Computed values

We ran PBEsol on trigonal MnWSb2 in No. 164 (pressurized to 3 GPa) and found that its magnetic moment is 0.73 μB per atom. We ran vdW-DF-cx on cubic MoRu in No. 221 (remark: doubtful) and found that its magnetic moment is 0.00 μB per atom. When rhombohedral MnP2FeO6 in No. 146 ((0001)-plane biaxial strain: -1%) is calculated with PBE, the magnetic moment is 0.10 μB per atom. We ran RPBE on cubic NbNi3 in No. 221 (pressurized to 7.5 GPa) and found that its magnetic moment is 0.16 μB per atom. When triclinic MnBr2 in No. 2 (at the lattice parameters of CrBr2) is calculated with rev-vdW-DF2, the magnetic moment is 0.00 μB per atom. When WNb2CrN4 in P-3m1 is calculated with r2SCAN (remark: not the ground state), the magnetic moment is 0.38 μB per atom. When VMoO5 in Amm2 is calculated with LAK, the magnetic moment is 0.12 μB per atom. When tetragonal PtCo3Si4 in No. 99 is calculated with PBEsol, the magnetic moment is 0.14 μB per atom. We ran PBEsol on rhombohedral Mn2NiCuSb2 in No. 160 (+1.6% [0001] uniaxial strain) and found that its magnetic moment is 1.43 μB per atom. When orthorhombic Cr2HfZrN4 in No. 65 is calculated with WC, the magnetic moment is 0.72 μB per atom. When orthorhombic MnAu3 in No. 65 is calculated with PBEsol (remark: not the ground state), the magnetic moment is 1.07 μB per atom. We ran PBEsol on cubic Sr2CrTiO6 in No. 225 and found that its magnetic moment is 0.20 μB per atom.